crystal	system	theory	remark	result
Si(100)-(2×1), with one Cl on each dimer atom	etch step (*Si)2SiCl2 + H2O(g) → (*Si)SiCl2(OH) + *SiH (H2O breaking the Si-Si back bond; once the site has reacted with 1 Cl2), 1.18 nm² cell	transition-state theory on r2SCAN+rVV10	this method missed its lab check on barriers; includes the strain of a crowded layer	log10 reaction rate (s⁻¹ per free site, from gas, 1 Torr, 25 °C) -1.0; log10 reaction rate (s⁻¹ per free site, from gas, 1 Torr, 250 °C) -0.1; log10 reaction rate (s⁻¹ per free site, from gas, 1 Torr, 600 °C) 0.5; common logarithm of the rate coefficient in s⁻¹ for crossing the barrier from the adsorbed state at 25 °C 4.0; common logarithm of the rate coefficient in s⁻¹ for crossing the barrier from the adsorbed state at 250 °C 5.8
Ce-substituted Pca2₁ ZrO2, 6.25% of cation sites	(001) film, -3% epitaxial strain, one Zr30Ce2O64 SQS supercell	DFT-PBEsol	not checked against measurements	lattice constant a 5.115 Å; lattice parameter b 4.925 Å; c 5.211 Å
*CH2CHCH → *CH2CCH + *H over Cu(111)	-	RPBE//rev-vdW-DF2	not checked against measurements	reaction energy with each species adsorbed separately 0.42 eV
monoclinic (P21/c) Hf0.5Zr0.5O2 with Al on 12.5% of the cation sites and compensating vacancies on 3.12% of the O sites	clamped to the polar phase's (001) plane at -2% biaxial strain, in its own lowest orientation, one quasi-random Hf14Zr14Al4O62 cell	DFT-PBEsol	not checked against measurements	mean static dielectric constant at fixed strain 18.9; static εzz at fixed strain, z along the film normal, the long axis along z and the twofold axis normal to z 15.9; average high-frequency dielectric constant ε∞ 4.98; lowest eigenvalue of the clamped static dielectric tensor 15.8; median principal value of the static relative permittivity tensor, constant strain 19.0; largest eigenvalue of the static dielectric tensor at fixed strain 22.0